DFT results

crystal	symmetry	system	functional	median free path (heat carriers) [nm]	median speed (heat carriers) [km/s]	median lifetime (heat carriers) [ps]
Al1 Ca1 In1 S4	Cmcm	evaluated at temperature T = 600 K	DFT-r2SCAN	14	2.5	5.2